DFT results

Sn-segregated Cu(111)/3C-SiC(-1-1-1) coincidence interface, C-terminated, 1 solute per 0.72 nm², 13:9 surface unit cell match, twist angle 13.9°, SiC strain -1.4% and -1.4%
functional: RPBE
remark: the same calculation in r2SCAN missed its lab check; an idealized interface, with no sites tried inside the SiC; includes a transfer of charge that parted faces wouldn't have
Rice-Wang change in the work of separation per solute atom (negative if embrittling) (solute on the SiC fracture surface): -1.76 eV

Ti solute at the (20-21)[1-210] symmetrical tilt grain boundary in hcp Ru, solute coverage of one atom per 0.72 nm²
functional: RPBE
remark: only its sign in r2SCAN was checked against measurements
Rice-Wang change in the work of separation per solute atom (negative if embrittling) (solute at its most stable site on either fracture surface): 0.00 eV